Simulation summary

VMoN2 in P-3m1, neutral V vacancy, 36-atom cell, from the pure elements
functional: PET-OMAD-S (machine-learned potential)
defect formation energy: 2.94 eV

ordered Sn$_{0.2}$Ge$_{0.8}$ in Cm, neutral Sn vacancy defect, 30-atom simulation cell, Ge-rich chemical potentials
functional: DFT-PBEsol
defect formation energy: 2.44 eV